DFT results

CuAl2AsS2 in I-4m2 / TASK / mh* (harmonic average over directions): 0.794 mₑ